monoclinic zinc tungsten oxide was studied in HSE06, where its calculated band-gap energy equals 4.53 eV. Within LDA, LaRu₃B₂ (P6/mmm, hexagonal) is found to have a near-Fermi-level density of states (DOS, window half-width ≈ 0.2 eV) of 0.678 states/eV per atom. ScWN₃ (Pmc2₁, orthorhombic) was studied in mTASK, where its average electron effective mass equals 0.61 m_e. BaLaS₂F (P4/nmm, tetragonal) (-0.5% biaxial strain in the (100) plane) was studied in HSE06, where its calculated band-gap energy equals 1.29 eV. Within r2SCAN+D3(BJ)-ATM, Ag2InF5 (Immm) (remark: without LO-TO splitting) is found to have a highest phonon wavenumber at q = 0 (without LO–TO splitting) of 577 1/cm. alpha-titanium (+4.5% shear strain between [11-20] and [1-100]) was studied in r2SCAN (remark: doubtful: differences from other cells or methods may come from unequal k-meshes, smearings or other settings; without LO-TO splitting), where its highest phonon wavenumber at q = 0 (without LO–TO splitting) equals 165 1/cm. Na₃CrH₆ (R3̄, rhombohedral) was studied in AK13, where its magnetization M equals 0.30 μB/atom. Within PBEsol+DMFT, Sr₂NiP (Amm2, orthorhombic) is found to have a largest long-lived d-shell local moment in the paramagnetic state of 0.078 μ_B, a largest equal-time local magnetic moment of any d shell of 0.892 μ_B and a QP mass enhancement of 1.088. GaAl₆As₅P₂ (R3m, rhombohedral) was studied in PET-MAD-S 1.6 (machine-learned potential), where its formation energy equals -0.62 eV/atom. Ga₃BAs₄ (R3m, rhombohedral) (on the lattice of Ga3BP4) was studied in HSE06, where its calculated band-gap energy equals 0.97 eV. Pb2TeCl2 (R-3m) was studied in optB88-vdW, where its bulk modulus K equals 24 GPa. Within PBEsol+D3(BJ), tetragonal BaO2 (I4/mmm) (+1.5% uniaxial strain along [110]) is found to have a calculated band-gap energy of 2.05 eV. Within HSE06, ScTa₂Ru₃ (P4/mmm, tetragonal) is found to have a formation energy of -0.72 eV/atom. Within HSE06, Sr₂ZrAlO₆ (Fm3̄m, cubic) is found to have a near-Fermi-level density of states (DOS, window half-width ≈ 0.2 eV) of 0.372 states/eV per atom. Within PET-OMat-S (machine-learned potential), Cs3Na3P2 (R-3m) is found to have an elastic stiffness constant C44 of 4.25 GPa, a VRH Poisson's ratio of 0.379, a longitudinal sound speed in the polycrystalline material of 2.339 km/s, a polycrystalline transverse sound velocity of 1.032 km/s and a Debye temperature from elastic constants of 101.8 K. Within DD-RSH-CAM, HgMg3Te4 (Amm2) is found to have a calculated band-gap energy of 2.13 eV. Within r2SCAN+SOC, Li2BaCaSb2 (P-3m1) is found to have an average electron effective mass of 0.40 m_e. Measurements on CO (solid, P213) at ambient pressure find a density of 1.05 g/cm³ (corrected to 0 K). Within HSE06+D3, alpha-carbon monoxide (P2₁3, cubic) (at 0.5 GPa) is found to have a crystallographic density Dx of 1.167 g/cm³, an average nearest-neighbour interatomic distance of 1.131 Å, a d_min(O–first shell) of 1.131 Å and a longest O–neighbour distance in the first coordination sphere of 1.131 Å. Within PBEsol, LuBiO₄ (P2/c, monoclinic) is found to have an atomic volume of 12.5 Å³/atom. 1T-platinum(IV) selenide (+1.5% uniaxial strain along [11-20], other dimensions held) was studied in LAK, where its near-Fermi-level density of states (DOS, window half-width ≈ 0.2 eV) equals 0.082 states/eV per atom. Within WC, CaZnO₂ (Cmcm, orthorhombic) (remark: doubtful: it includes the strain energy of another functional's geometry) is found to have a formation energy of -2.19 eV/atom. Within r2SCAN0, Ag₂Cu₂TiTe₄ (I4̄2m, tetragonal) (+1.5% biaxial strain in the (001) plane, other dimensions held) is found to have a calculated band-gap energy of 2.45 eV. WTiSi₂ (P2₁/m, monoclinic) was studied in optPBE-vdW, where its atomic volume equals 14.8 Å³/atom. K₂NaH₂F (Cm, monoclinic) (-1.2% biaxial strain in the (001) plane) was studied in DD-RSH-CAM, where its calculated Eg^dir equals 6.840 eV.